Ra2HgSe2 (P4/nmm, tetragonal)
functional: HSEsol
calculated VBM–CBM gap: 1.13 eV